Compound, System, Theory, Remark, Result
gaseous W(CF3)F5, -, PBE0-D3(BJ), -, interatomic distance between the central tungsten atom and the carbon atom of the ligand 2.218 Å; interatomic distance between the central tungsten atom and the fluorine atom of the ligand 1.834 Å; IAO net atomic charge on the central tungsten atom 2.29 e; q(W) of the central atom from Bader analysis 3.25 e
intermediate of the gas-phase silylation WH2Cp2 + SiH4 → WH2(SiH3)Cp + CpH, "singlet, whose only reacting bonds are the old W-C and the new W-Si", ωB97X-D3(BJ), -, d(W–C) for the bond broken by the reaction 2.31 Å; tungsten-carbon bond order from Mayer analysis for the bond that the reaction breaks 2.14; d(H–Si) for the bond broken by the reaction 2.43 Å; hydrogen-silicon bond order from Mayer analysis for the bond that the reaction breaks 0.07; W–Si separation for the bond created by the reaction 2.48 Å; Mayer bond index of the W-Si bond that the reaction creates 0.92
gaseous W(CO)2⁺, "quartet, cation of: dicarbonyltungsten", ωB97X-D3(BJ), a ground state's spin is unsure, center–ligand internuclear distance R(W–C) 1.988 Å; bond angle ∠(C–W–C) 88 °